Computed values

MgHg3S4 (space group Pm); vdW-DF-C09; computed energy gap 0.43 eV